DFT results

HSE06-D3//r2SCAN+rVV10 run on RuO4 adsorbed on amorphous Si3N4 with 4.3 NH2 and 4.3 NH per nm², coverage 0.86 per nm², intact (remark: not checked against measurements; one small patch, and a learned potential made the glass; the surface is metastable, as it has a lower form; a bond of the surface opens) finished: adsorbate binding energy E_b (more negative = stronger binding) = -1.80 eV
RPBE//rev-vdW-DF2 run on CH3Cl on the Co/Si-terminated (110) surface of CoSi2 (remark: the same calculation in rev-vdW-DF2 missed its lab check) finished: adsorption energy ΔE_ads (exothermic negative) = -0.02 eV, ΔE_form with CH4, HCl and H2 gases as the energy reference = 0.91 eV
rev-vdW-DF2 run on MoO2I/MoSi2(10-11) (hexagonal phase, Si termination) (remark: this method missed its lab check) finished: adsorption energy ΔE_ads (exothermic negative) = -4.93 eV, reaction energy to form it from solid molybdenum and gaseous HI, H2O and H2 = -3.18 eV
RPBE//rev-vdW-DF2 run on SiI3OH adsorbed on the (110) facet of Mo5Si3 with Si as the terminating layer (remark: the same calculation in rev-vdW-DF2 missed its lab check) finished: adsorption energy ΔE_ads (exothermic negative) = 0.15 eV, formation energy referenced to gas-phase H2O, SiH4, HI and H2 = -2.27 eV